{"compound": "TlC3H2Se", "space_group": "P-1", "method": "r2SCAN shifted to the HSE06 gap", "refractive index at 589 nm for light polarized at 34° to a": 2.75, "n(589 nm) at 53° from the b axis": 2.77, "589 nm refractive index for polarization 34° off the c-axis": 2.92}
{"compound": "irarsite (IrAsS)", "space_group": "P213", "method": "DFT-HSE06", "calculated smallest direct band-gap energy Eg,dir [eV]": 2.89, "calculated SOC-corrected band gap [eV]": 2.37, "calculated smallest direct gap including spin–orbit coupling (SOC) [eV]": 2.78}
{"compound": "Y3Mg3CuAuAl", "space_group": "P-6", "method": "DFT-r2SCAN", "shear modulus G [GPa]": 34.2, "Young's modulus E [GPa]": 87.4, "Poisson's ratio": 0.28, "crystal density [g/cm^3]": 5.11, "incompressibility K [GPa]": 65.8, "A^U": 1.5}
{"compound": "Y8CAs3Se4", "space_group": "R-3m", "method": "DFT-r2SCAN", "shear modulus G [GPa]": 57.2, "Young's modulus E [GPa]": 140, "Poisson's ratio": 0.23, "crystal density [g/cm^3]": 5.61, "incompressibility K [GPa]": 85.0, "A^U": 0.42}
{"compound": "Zr2Pt3Al5", "space_group": "Cmc21", "method": "DFT-r2SCAN", "remark": "metallic, and in good metals electrons carry most of the heat", "Pugh ratio (K/G)": 2.31, "longitudinal elastic wave velocity (vl) [km/s]": 5.16, "speed of sound (transverse waves) [km/s]": 2.70, "average acoustic velocity [km/s]": 3.03, "Debye temperature TD [K]": 351, "minimum lattice thermal conductivity κ_min [W/m-K]": 0.89}
{"compound": "Au8In3", "space_group": "C2/m", "method": "DFT-r2SCAN", "stiffness coefficient c46 [GPa]": -1.6}
{"compound": "CaGeSi", "space_group": "R3m", "method": "DFT-r2SCAN", "stiffness coefficient c11 [GPa]": 132, "stiffness coefficient c12 [GPa]": 31.3, "stiffness coefficient c13 [GPa]": 24.0, "stiffness coefficient c33 [GPa]": 135, "stiffness coefficient c44 [GPa]": 45.4, "stiffness coefficient c14 [GPa]": 4.7}
{"compound": "C7H13InO2", "space_group": "P-1", "method": "r2SCAN+rVV10", "energy above the convex hull [meV atom⁻¹]": 166, "cohesive energy per atom [eV atom⁻¹]": 4.31, "crystal density [g/cm^3]": 1.89}